First-principles data

Crystal; Symmetry; Method; Result
Ho4Zn5Ge6; No. 36; r2SCAN meta-GGA; "Ge 4p PDOS per atom integrated over occupied states 3.5; occupied Ge 4p band center relative to the Fermi level -3.15 eV"
Ba2Pd3Zn5; Ibam; r2SCAN meta-GGA; "Ba 5p PDOS per atom integrated over occupied states 6.0; occupied Ba 5p band center relative to the Fermi level -13.57 eV; Pd 4d PDOS per atom integrated over occupied states 9.7; occupied Pd 4d band center relative to the Fermi level -2.94 eV; Zn 3d PDOS per atom integrated over occupied states 10; occupied Zn 3d band center relative to the Fermi level -7.37 eV"
Y4CoSn8; No. 25; r2SCAN meta-GGA; "Sn 5p PDOS per atom integrated over occupied states 2.7; occupied Sn 5p band center relative to the Fermi level -2.72 eV"
Cu3(AsO4)2; P-1; r2SCAN meta-GGA; "O 2p PDOS per atom integrated over occupied states 5.0; mean energy of the filled oxygen 2p states measured from the valence band edge -3.51 eV"
Ac2PH2Cl; No. 164; r2SCAN meta-GGA; "Ac 6d PDOS per atom integrated over occupied states 1.8; Ac 5f PDOS per atom integrated over occupied states 0.4; mean energy of the filled actinium 5f states measured from the valence band edge -1.93 eV; P 3p PDOS per atom integrated over occupied states 3.8; mean energy of the filled phosphorus 3p states measured from the valence band edge -0.70 eV; H 1s PDOS per atom integrated over occupied states 1.1"
La2MnFe2; C2/m; r2SCAN meta-GGA; "Fe 3d PDOS per atom integrated over occupied states 6.7; occupied Fe 3d band center relative to the Fermi level -2.39 eV"
Ru2Al9; No. 14; r2SCAN meta-GGA; "Ru 4d PDOS per atom integrated over occupied states 7.8; occupied Ru 4d band center relative to the Fermi level -2.67 eV; Al 3p PDOS per atom integrated over occupied states 2.0; occupied Al 3p band center relative to the Fermi level -3.69 eV"
Ba2ZnF6; No. 14; r2SCAN meta-GGA; "Ba 5p PDOS per atom integrated over occupied states 5.9; mean energy of the filled barium 5p states measured from the valence band edge -9.28 eV; Zn 3d PDOS per atom integrated over occupied states 10; mean energy of the filled zinc 3d states measured from the valence band edge -2.84 eV; F 2p PDOS per atom integrated over occupied states 5.8; mean energy of the filled fluorine 2p states measured from the valence band edge -1.93 eV"
rock salt LuS; No. 225; r2SCAN meta-GGA; "Lu 5d PDOS per atom integrated over occupied states 2.4; Lu 4f PDOS per atom integrated over occupied states 14; occupied Lu 4f band center relative to the Fermi level -6.25 eV; S 3p PDOS per atom integrated over occupied states 4.6; occupied S 3p band center relative to the Fermi level -6.13 eV"
HfTiMoPt; F-43m; r2SCAN meta-GGA; "Pt 5d PDOS per atom integrated over occupied states 8.7; occupied Pt 5d band center relative to the Fermi level -4.66 eV"
Ca2Ir5SnSi2; No. 127; r2SCAN meta-GGA; "Si 3p PDOS per atom integrated over occupied states 2.8; occupied Si 3p band center relative to the Fermi level -4.85 eV"
LaCo5Zn7; No. 44; r2SCAN meta-GGA; "La 5d PDOS per atom integrated over occupied states 3.0; occupied La 5d band center relative to the Fermi level -2.67 eV; La 4f PDOS per atom integrated over occupied states 0.2; occupied La 4f band center relative to the Fermi level -1.75 eV; Co 3d PDOS per atom integrated over occupied states 7.9; occupied Co 3d band center relative to the Fermi level -2.36 eV"
Ag3RuO4; P4122; r2SCAN meta-GGA; "Ag 4d PDOS per atom integrated over occupied states 9.8; mean energy of the filled silver 4d states measured from the valence band edge -2.64 eV; Ru 4d PDOS per atom integrated over occupied states 5.6; mean energy of the filled ruthenium 4d states measured from the valence band edge -4.12 eV; O 2p PDOS per atom integrated over occupied states 4.9; mean energy of the filled oxygen 2p states measured from the valence band edge -3.63 eV"
MnP-type ZrTe; No. 62; r2SCAN meta-GGA; "Zr 4d PDOS per atom integrated over occupied states 3.2; occupied Zr 4d band center relative to the Fermi level -2.34 eV; Te 5s PDOS per atom integrated over occupied states 1.7; occupied Te 5s band center relative to the Fermi level -12.49 eV; Te 5p PDOS per atom integrated over occupied states 4.4; occupied Te 5p band center relative to the Fermi level -4.25 eV"
C12H13NO3; P21; r2SCAN+rVV10; "N 2p PDOS per atom integrated over occupied states 3.9; mean energy of the filled nitrogen 2p states measured from the valence band edge -5.08 eV"
Na2BaCeBr8; No. 10; r2SCAN+rVV10; "Ba 5p PDOS per atom integrated over occupied states 6.0; mean energy of the filled barium 5p states measured from the valence band edge -11.70 eV; Ce 5d PDOS per atom integrated over occupied states 2.0; Ce 4f PDOS per atom integrated over occupied states 1.0; mean energy of the filled cerium 4f states measured from the valence band edge -1.71 eV; Br 4p PDOS per atom integrated over occupied states 5.5"
C14H6N4O7; No. 4; r2SCAN+rVV10; "N 2p PDOS per atom integrated over occupied states 2.5; mean energy of the filled nitrogen 2p states measured from the valence band edge -5.61 eV"
C12H8MnN8; No. 4; r2SCAN+rVV10; "H 1s PDOS per atom integrated over occupied states 0.6; mean energy of the filled hydrogen 1s states measured from the valence band edge -6.87 eV"
AgZnMn4Se8; F-43m; r2SCAN meta-GGA; "Se 4p PDOS per atom integrated over occupied states 4.8; occupied Se 4p band center relative to the Fermi level -3.24 eV"
TaNbW2S8; No. 25; r2SCAN+rVV10; "Ta 5d PDOS per atom integrated over occupied states 3.9; Nb 4d PDOS per atom integrated over occupied states 4.1; W 5d PDOS per atom integrated over occupied states 4.8; S 3p PDOS per atom integrated over occupied states 4.3; occupied S 3p band center relative to the Fermi level -3.29 eV"
ThTe; Pm-3m; r2SCAN+rVV10; "Th 6d PDOS per atom integrated over occupied states 3.1; occupied Th 6d band center relative to the Fermi level -2.64 eV; Th 5f PDOS per atom integrated over occupied states 0.4; occupied Th 5f band center relative to the Fermi level -2.27 eV; Te 5s PDOS per atom integrated over occupied states 1.6; occupied Te 5s band center relative to the Fermi level -12.35 eV"
Cs2CoF4; No. 139; r2SCAN+U; "Cs 5p PDOS per atom integrated over occupied states 5.9; mean energy of the filled cesium 5p states measured from the valence band edge -6.74 eV; Co 3d PDOS per atom integrated over occupied states 7.1; mean energy of the filled cobalt 3d states measured from the valence band edge -2.21 eV; F 2p PDOS per atom integrated over occupied states 5.8; mean energy of the filled fluorine 2p states measured from the valence band edge -3.09 eV"
C4H10ClNO; No. 2; r2SCAN+rVV10; "N 2p PDOS per atom integrated over occupied states 3.5; mean energy of the filled nitrogen 2p states measured from the valence band edge -6.38 eV; Cl 3p PDOS per atom integrated over occupied states 5.7; mean energy of the filled chlorine 3p states measured from the valence band edge -0.59 eV"
Ca6ScS8; No. 225; r2SCAN meta-GGA; "Sc 3d PDOS per atom integrated over occupied states 1.6; S 3p PDOS per atom integrated over occupied states 5.2; occupied S 3p band center relative to the Fermi level -1.31 eV"
cubic Laves phase PrNi2; -; r2SCAN meta-GGA; "Pr 5d PDOS per atom integrated over occupied states 2.6; occupied Pr 5d band center relative to the Fermi level -2.62 eV; Ni 3d PDOS per atom integrated over occupied states 8.9; occupied Ni 3d band center relative to the Fermi level -1.82 eV"
alpha-PbBiVO5; -; r2SCAN meta-GGA; "Bi 6p PDOS per atom integrated over occupied states 1.3; mean energy of the filled bismuth 6p states measured from the valence band edge -3.41 eV; V 3d PDOS per atom integrated over occupied states 3.0; mean energy of the filled vanadium 3d states measured from the valence band edge -3.42 eV; O 2p PDOS per atom integrated over occupied states 4.9; mean energy of the filled oxygen 2p states measured from the valence band edge -2.46 eV"
Nb6FeAs2; P-62m; r2SCAN meta-GGA; "Nb 4d PDOS per atom integrated over occupied states 4.3; occupied Nb 4d band center relative to the Fermi level -2.60 eV; Fe 3d PDOS per atom integrated over occupied states 6.8; occupied Fe 3d band center relative to the Fermi level -2.44 eV; As 4s PDOS per atom integrated over occupied states 1.4; occupied As 4s band center relative to the Fermi level -12.66 eV"
Gd3Ga5O12 garnet; -; r2SCAN meta-GGA; "Gd 5d PDOS per atom integrated over occupied states 1.1; mean energy of the filled gadolinium 5d states measured from the valence band edge -2.33 eV; Gd 4f PDOS per atom integrated over occupied states 7.1; mean energy of the filled gadolinium 4f states measured from the valence band edge -1.92 eV; Ga 4s PDOS per atom integrated over occupied states 0.5; mean energy of the filled gallium 4s states measured from the valence band edge -5.23 eV"
Er3Os4Ge13; Pm-3n; r2SCAN meta-GGA; "Er 5d PDOS per atom integrated over occupied states 2.1; occupied Er 5d band center relative to the Fermi level -3.24 eV; Os 5d PDOS per atom integrated over occupied states 7.2; occupied Os 5d band center relative to the Fermi level -2.84 eV; Ge 4s PDOS per atom integrated over occupied states 1.4; occupied Ge 4s band center relative to the Fermi level -8.55 eV"
MgAg4Sb; No. 12; r2SCAN meta-GGA; "Ag 4d PDOS per atom integrated over occupied states 9.9; occupied Ag 4d band center relative to the Fermi level -5.17 eV; Sb 5s PDOS per atom integrated over occupied states 1.9; occupied Sb 5s band center relative to the Fermi level -9.58 eV; Sb 5p PDOS per atom integrated over occupied states 4.0; occupied Sb 5p band center relative to the Fermi level -3.74 eV"
Ni5IrZn4; No. 123; r2SCAN meta-GGA; "Ni 3d PDOS per atom integrated over occupied states 9.0; occupied Ni 3d band center relative to the Fermi level -1.88 eV; Ir 5d PDOS per atom integrated over occupied states 8.0; occupied Ir 5d band center relative to the Fermi level -3.63 eV; Zn 3d PDOS per atom integrated over occupied states 10; occupied Zn 3d band center relative to the Fermi level -7.47 eV"
Sc8PSe4S3; R-3m; r2SCAN meta-GGA; "S 3p PDOS per atom integrated over occupied states 4.7; occupied S 3p band center relative to the Fermi level -5.76 eV"